r²SCAN predicts that barium thulium copper sulfide (BaTmCuS3) (#11) has a K0 of 59 GPa. HSE06 gives Gd(C2H3O2)2(HCO2)·2H2O (#11) a calculated Eg of 6.82 eV. r²SCAN predicts that potassium hafnium nitride (KHf3N4) (#166) has a V/N of 13.3 Å³ per atom. r2SCAN+rVV10 gives barium gold oxide (Ba3AuO4) (#51) a V/N of 18.9 Å³ per atom. r²SCAN gives La12Ru36Si23B (#187) a mass per unit volume of 8.31 g/cc, an energy relative to competing phases of 97 meV/atom, a cohesive energy (E_coh) of 6.06 eV/atom and a D(EF) of 0.26 per eV per atom. DD-RSH-CAM with spin-orbit coupling gives silver tantalum fluoride (AgTaF8) (#63) a calculated bandgap difference (lowest direct − fundamental, DD-RSH-CAM) of 0.00 eV. r²SCAN predicts that the (0001) facet of titanium tungsten platinum carbide (Ti3W2Pt2C4) (#166) has a specific surface energy of 1.68 J/m^2. HSE06 gives Tl2GeO3 (#64) a calculated Eg of 3.02 eV. HSE06 predicts that SmZnAsO (#129) has a V/N of 18.0 Å³ per atom. r2SCAN+rVV10 gives the (010) surface of Mg10Sb2Te7 (Imm2) a specific surface energy of 0.41 J/m^2. r2SCAN+rVV10 gives radium hafnium nitride (RaHfN2) (#129) a V/N of 18.5 Å³ per atom. r2SCAN+rVV10 predicts that NbIrPt6B (P4/mcc) has a G of 45 GPa and a Young's modulus (Y) of 127 GPa. r²SCAN predicts that the (310) facet of intermetallic Y2RuAl (#225) has a specific surface energy of 1.29 J/m^2. r²SCAN gives the (021) facet of Ba3H5I (#63) a specific surface energy of 0.38 J/m^2. r2SCAN+rVV10 gives the (221) facet of zirconium nickel tin germanide (Zr4Ni4SnGe3) (#215) (spin-paired calculation) (remark: may be polar) a specific surface energy of 2.41 J/m^2. r²SCAN predicts that beryllium scandium aluminum oxide (BeScAlO4) (#62) has a mass per unit volume of 3.66 g/cc, an energy relative to competing phases of 1 meV/atom and a cohesive energy (E_coh) of 6.67 eV/atom.